DFT results

| Crystal | Space group | Method | Magnetic moment [μB per atom] |
|---|---|---|---|
| Ni1 Rh2 | Immm | r²SCAN | 0.56 |
| BaPd2Pt6HgSi8 | P1 | r²SCAN | 0.00 |
| Ca4Bi9CdSbO30 | P3 | r2SCAN+rVV10 | 0.00 |
| Hf3Zr7TlC9Sb | P3m1 | GGA-PBEsol | 0.00 |
| Nb6 O7 V2 | Fm3̄m | r²SCAN | 0.08 |
| Ca2 Gd1 O6 Ta1 | P2₁ | r²SCAN | 0.00 |
| AcZrO2N | Pnma | GGA-PBEsol | 0.00 |
| Ba1 Bi1 Cs1 O6 Te1 | P4/nmm | r²SCAN | 0.00 |
| Ge1 S1 Se1 | Pmmn | r²SCAN | 0.00 |
| C6 Cr2 Ge1 Mn1 Te2 | P3m1 | r²SCAN | 0.29 |
| C1 Mg1 N1 Ta1 | P4/mmm | r²SCAN | 0.00 |
| Ir1 O6 Sc1 Y2 | P2₁/c | r²SCAN | 0.00 |
| K1 La1 Nb4 O12 | Amm2 | r²SCAN | 0.00 |
| K2CdZnP2 | Pmmn | r²SCAN | 0.00 |
| N2 Si1 Ti3 | P6₃/mmc | r²SCAN | 0.00 |
| Ba1 O6 Sr2 | P1̄ | r²SCAN | 0.00 |